DFT results

Ga2AlB3As6 in P1, P substituting for As (site 5 of 6), 1 in 24 by HSE06 hybrid DFT → theoretical widest band gap in the vicinity of the Fermi level 1.121 eV, theoretical HOMO-LUMO gap 1.121 eV
AgIn8 in I4/mmm, (100) surface, 19.6 Å film by DFT (PBEsol) → surface energy γ 0.49 J m⁻²
K2CuCoH6 in P-3m1 by SevenNet-l3i5 (machine-learned potential) (remark: without LO-TO splitting) → highest Γ-point phonon frequency 1480 cm⁻¹
Pb2SnSSe2 in P-3m1, #164 by MACE-MPA-0 (machine-learned potential) → Hill shear modulus 21.23 GPa, Hill-averaged Young's modulus 55.23 GPa, second-order elastic constant C11 73.10 GPa, second-order elastic constant C12 27.51 GPa, second-order elastic constant C13 37.81 GPa, second-order elastic constant C33 63.10 GPa
Ni2ZrGe2 in P4/nmm, #129 by HSE06 hybrid DFT → DOS near EF (about ±0.4 eV) 0.369 states/eV per atom
Ta7Mo in Pmmm, #47, neutral Mo_Ta defect (site 4 of 5), supercell of 32 atoms, under molybdenum-rich conditions by r2SCAN meta-GGA → energy of formation -0.24 eV
InGa3P3As in Pm, #6 by HSE12 → hole effective mass (harmonic mean over directions) 0.249 m_0
Zn3GaO4 in I-42m, #121, Al_Ga defect, 1/4 substitution by DFT (PBEsol) → substitutional energy -2.38 eV
AgIn4 (001) surface in I4/m, #87, slab thickness = 4.9 Å by r2SCAN meta-GGA (remark: doubtful) → DOS near EF (about ±0.2 eV) 0.643 states/eV per atom
Hf2WTiTe8 in C2/m, #12 by HSE06 hybrid DFT → theoretical VBM–CBM gap 0.00 eV
BaMgCu2 in R-3m, Ag substituting for Mg, 1 in 8 by optB88-vdW → DOS near EF (about ±0.4 eV) 0.508 states/eV per atom
V3Ru2Fe2 in R-3m by r2SCAN-L → net spin moment 0.55 μB/atom
TaW4 in I4/m, #87 by HSE06 hybrid DFT → DOS near EF (about ±0.2 eV) 0.295 states/eV per atom
SrRu2IrGa4 in R-3m, #166, Mn_Ir defect, 1/4 substitution by HSE06 hybrid DFT → DOS near EF (about ±0.4 eV) 0.374 states/eV per atom, spin polarization P close to the Fermi level -4.93 %, maximum local spin moment 4.060 μ_B
KHSe3 in P-1, #2 by PET-OMat-S (machine-learned potential) (remark: doubtful: it relaxed to a cell whose proportions differ from the given one's by over 8%) → formation energy -0.40 eV per atom
Ag3CuAl3 in I4mm, #107, Co_Ag defect (next to 4 Ag, 5 Al and 4 Cu), 1/15 substitution by HSE06 hybrid DFT → DOS near EF (about ±0.4 eV) 0.202 states/eV per atom